{"formula": "gas-phase dissociation YCl3(SMe2) → YCl3 + Me2S", "xc": "B2GP-PLYP-D3(BJ)//ωB97X-D3(BJ)", "remark": "not checked against measurements", "bond dissociation energy D_0 [eV]": 1.40}
{"formula": "SiH3Cl on the bare p(2×2)-reconstructed Ge(100) surface with buckled dimers", "case": "coverage 0.78 per nm², reacted: split into SiH3 (on Ge) and Cl (on Ge), 1 Si-Cl bond opened", "xc": "HSE06-D3//r²SCAN+rVV10", "remark": "the same calculation in r2SCAN+rVV10 missed its lab check; other products may be lower", "E_ads for reactive adsorption from the gas phase (negative if exothermic) [eV]": -1.62}
{"formula": "amorphous InGaZnO4 with 6.9 OH per nm²", "case": "surface O atom (bonded to H and Ga, and to Sn of the adsorbate; 1.1 Å below the adsorbate-free surface's top heavy atom) beside intact adsorbed Sn(NMe2)4, coverage 0.86 per nm²", "xc": "HSE06 ΔSCF on r²SCAN+rVV10 geometries", "remark": "its lab check passed, but had no case like this; one small patch, and a learned potential made the glass; the surface is metastable, as it has a lower form; at best metastable, as a reacted form is lower", "O 1s XPS peak position on a binding-energy scale zeroed at the adsorbate-free surface's vacuum level and calibrated with one measured line [eV]": 536.49, "O 1s binding energy shift relative to the substrate peak [eV]": 1.95}
{"formula": "amorphous InGaZnO_x (In/Ga/Zn molar ratio 3/1/2)", "case": "O atom (bonded to 3 In and 1 Zn; 3.53 Å from the defect) at an O vacancy (charge +2; the missing O was bonded to 2 In, 1 Ga and 1 Zn; nearest metals In at 2.1 Å, In at 2.3 Å, Ga at 2.4 Å, Zn at 2.9 Å and Ga at 3.3 Å)", "xc": "LAK on r²SCAN geometries", "remark": "such values missed their lab check; a learned potential made the glass; includes a lasting rearrangement of the glass", "¹⁷O QCC (C_Q) [MHz]": 2.37}
{"formula": "amorphous SiO2 with 4.1 OH per 100 Å² of surface", "case": "reaction [C2H3O2]* + Ru(acac)3 → acac* + [C2H3O2]Ru(acac)2 (Ru(acac)3 = tris(acetylacetonato)ruthenium) at a full inhibitor layer of acetic acid (bound by AcOH + OH* → C2H3O2* + H2O; 3.4 per nm²), 1.45 nm² cell, gas at 10 Pa", "xc": "transition-state theory on optB88-vdW//r²SCAN+rVV10", "remark": "not checked against measurements; crowded by its periodic images; from a constrained structure, not a true saddle; one patch of a glass that a learned potential made; the slab has a lower form; with estimated vibrations", "log₁₀ of the net reaction rate per surface site (s⁻¹) at 150 °C, side reactions ignored": -18.8, "log₁₀ of the net reaction rate per surface site (s⁻¹) at 250 °C, side reactions ignored": -13.4, "log₁₀ of the net reaction rate per surface site (s⁻¹) at 350 °C, side reactions ignored": -11.7}
{"formula": "surface step Ti(CH2)(ads) → Ti(ads) + CH2(ads) on TiN(100) with mixed N/Ti termination", "xc": "r²SCAN+rVV10//rev-vdW-DF2", "remark": "the same calculation in rev-vdW-DF2 missed its lab check", "ETS − EIS, with the adsorbed reactant as initial state [eV]": 2.06}
{"formula": "Cu(111) (bare) versus β-phase Si3N4(0001) terminated by OH at 6.0 per nm² and NH at 6.0 per nm²", "case": "initial uptake of trichloro(cyclopentadienyl)hafnium with no inhibitor, precursor at 10 Pa", "xc": "transition-state theory on rev-vdW-DF2//r²SCAN+rVV10 (no better than guessing on published processes)", "remark": "this method missed its lab check on sticking probabilities; first steps on ideal surfaces, not a film's selectivity; the limits are for a further step that takes 1 s or no time; the slab has a lower form; this approach missed its lab check on selectivity", "lower bound on log10 of the Cu(111):hydroxylated Si3N4 uptake-rate ratio at 150 °C": -3.3, "lower bound on log10 of the Cu(111):hydroxylated Si3N4 uptake-rate ratio at 250 °C": -4.9, "lower bound on log10 of the Cu(111):hydroxylated Si3N4 uptake-rate ratio at 350 °C": -6.0, "upper limit of log10(uptake rate on Cu(111) / uptake rate on hydroxylated Si3N4) at 150 °C": 6.2, "upper limit of log10(uptake rate on Cu(111) / uptake rate on hydroxylated Si3N4) at 250 °C": 5.6, "upper limit of log10(uptake rate on Cu(111) / uptake rate on hydroxylated Si3N4) at 350 °C": 4.9}
{"formula": "beta-Ga2O3", "sg": "C2/m", "case": "interstitial O, charge 0, at a 3-fold site of O, C1 symmetry", "xc": "PBEsol at r²SCAN's lattice", "O–O bond length at the defect [angstrom]": 1.440}
{"formula": "amorphous InGaZnO_x (In/Ga/Zn molar ratio 4/1/1)", "case": "O atom (bonded to 3 In and 1 Zn; 3.87 Å from the defect) at an O vacancy holding one H (charge +1; as H on metal; the missing O was bonded to 1 In and 2 Ga; nearest metals Ga at 1.8 Å, In at 2.3 Å, Ga at 2.7 Å, In at 3.6 Å and In at 3.6 Å)", "xc": "HSE06 on r²SCAN geometries", "remark": "such values missed their lab check; a learned potential made the glass", "¹⁷O QCC (C_Q) [MHz]": -2.49}
{"formula": "gas-phase dissociation GeH3(iBu) → GeH2(iBu) + H", "xc": "ωB97M-V//ωB97X-D3(BJ)", "remark": "not checked against measurements", "bond dissociation energy D_0 [eV]": 3.55}
{"formula": "dissociative electron attachment to gas-phase SbF2Br yielding Br⁻ and SbF2", "xc": "PBE0-D3(BJ)//ωB97X-D3(BJ)", "remark": "not checked against measurements", "0 K thermochemical threshold energy [eV]": -0.21}
{"formula": "surface decomposition of AlH2F* to AlH2* + F* on the Al termination of Al3Ta(110)", "xc": "r²SCAN+rVV10//rev-vdW-DF2", "remark": "the same calculation in rev-vdW-DF2 missed its lab check; the top lies below the separated reactants or products", "ETS − EIS, with the adsorbed reactant as initial state [eV]": 0.71, "TS energy vs. gas-phase reactant [eV]": -1.62}
{"formula": "decomposition of adsorbed CH2C(C)CC to adsorbed CH2CCC and adsorbed atomic carbon on the Ru(0001) surface", "xc": "rev-vdW-DF2", "breaking C–C bond length in the transition state [angstrom]": 1.91, "transition-state imaginary-mode wavenumber with immobile slab atoms, sign dropped [cm⁻¹]": 351, "Bader charge on the adsorbate in the transition state (net) [e]": -1.19, "E_ZPE(TS) − E_ZPE(IS) [eV]": -0.09}
{"formula": "the aqueous cleavage of the Si-Si bond of SiH(GeH3)(SiH3)-SiH3 (a cluster model of SiGe) by F⁻", "case": "3 further explicit waters, etchant at 1 mol/L, associative path", "xc": "ωB97M-V/C-PCM//B3LYP-D4", "remark": "this method missed its lab check", "relative Gibbs energy of the pre-reactive complex (25 °C, separated reactants as zero) [kJ/mol]": 48.0, "G(TS1) − G(separated reactants) for Si–F formation at 25 °C [kJ/mol]": 49.3, "Gibbs free energy of the first intermediate (adduct) relative to the separated reactants at 25 °C [kJ/mol]": 41.1, "Gibbs free energy of the second intermediate (bond cleaved, new group on the central atom) relative to the separated reactants at 25 °C [kJ/mol]": 94.7, "ΔG(TS3) vs. separated reactants (Si–O formation, H transfer, 25 °C) [kJ/mol]": 105.3, "ΔGPC relative to isolated reactants (T = 25 °C) [kJ/mol]": -29.3}
{"formula": "B2 ZrRu", "case": "r2SCAN structure", "xc": "HSE06 + Boltzmann transport with a constant relaxation time", "remark": "the same calculation in r2SCAN missed its lab check on Hall coefficients for a constant mean free path", "ordinary Hall coefficient for ωcτ ≪ 1 at 295 K (RH < 0 for electrons) [×10⁻¹⁰ m³/C]": 4.80}
{"formula": "thermal ALD of WSi2 on Si-terminated tetragonal WSi2(112) using WOF4 and then SiH3N(CH3)2", "case": "doses: 10 Pa for 2 s then 100 Pa for 10 s, with 5 s purges", "xc": "a mean-field microkinetic model on rev-vdW-DF2 (worse than guessing on published processes)", "remark": "this model missed its lab check; some by-products' volatility is assumed; saturation is unsure, as dense layers rebuild the surface; no growth of WSi2, with solid SiO2 favoured; that may be false, as this functional puts deposition too far uphill; not yet steady", "net GPC (Si, 100 °C) [atoms/nm²]": -0.011, "net GPC (W, 100 °C) [atoms/nm²]": 0.031, "net GPC (Si, 200 °C) [atoms/nm²]": 0.010, "net GPC (W, 200 °C) [atoms/nm²]": 0.0052}